[HSE06] β-Si3N4 (P63/m), As on N's site, on the 6h site with 3 Si neighbours at a mean 1.74 Å (remark: the host's gap may be too narrow): (+2/0) charge transition level above the VBM = 0.95 eV, (+2/0) charge transition level below the CBM = 4.82 eV, (0/-2) charge transition level above the VBM = 4.92 eV, (0/-2) charge transition level below the CBM = 0.85 eV
[PBEsol on r²SCAN geometries] an extra Mo atom in amorphous HfAl2O5, mean over cells' lowest sites (remark: not checked against measurements; a learned potential made the glass): (+5/+3) charge transition level above the VBM = 1.79 eV, (+3/+2) charge transition level above the VBM = 2.59 eV
[DD-PBE0 on r²SCAN geometries] an extra Cu atom in amorphous La2Si2O7, mean over cells' lowest sites (remark: not checked against measurements; a learned potential made the glass): (+2/+1) charge transition level above the VBM = 3.38 eV, (+1/-1) charge transition level above the VBM = 5.18 eV
[HSE06 + a hydrogenic model with r²SCAN's band mass] 2H-WS2 (P63/mmc), yttrium replacing tungsten (remark: not checked against measurements): (0/-1) charge transition level above the VBM = 0.09 eV, (0/-1) charge transition level below the CBM = 1.50 eV
[DD-r²SCAN] diamond cubic Si, tellurium on a lattice site, lowest-energy configuration for each charge state: (+1/0) charge transition level above the VBM = 0.94 eV, pressure coefficient of ε(+1/0) − EV = -11 meV/GPa, pressure coefficient of EC − ε(+1/0) = -6 meV/GPa; vs experiment: Si (Fd-3m): defect level below the conduction band = 198.8 meV, or 0.1988 eV (for Te, donor, optical ionisation energy)
[r²SCAN with HSE06 band edges] zinc-blende GaP (F-43m), carbon replacing gallium (remark: not converged with the cell's size; a charge may not be stable; this method missed its lab check): (-1/-2) charge transition level above the VBM = 2.22 eV, (-1/-2) charge transition level below the CBM = 0.04 eV
[G₀W₀@r²SCAN + r²SCAN relaxation energies] 3C-SiC (F-43m), bromine replacing carbon (remark: not converged with the cell's size; not checked against measurements): (+2/+1) charge transition level above the VBM = 1.81 eV
[DD-RSH-CAM] rutile SnO2 (P42/mnm), vanadium (V, which isn't a vacancy) on Sn's site (remark: less sure for a partly filled d or f shell; the host's gap may be too wide; this method missed its lab check): (+1/0) charge transition level above the VBM = 1.27 eV, (+1/0) charge transition level below the CBM = 2.88 eV, (0/-1) charge transition level above the VBM = 2.99 eV, (0/-1) charge transition level below the CBM = 1.15 eV